Computed values

[r2SCAN+SOC] LaCu3Ga4 (P4/mmm), neutral H interstitial (H_i), 32-atom host supercell, chemical potentials taken from the elemental phases (remark: doubtful: it includes the strain energy of another functional's geometry): E_form = -0.26 eV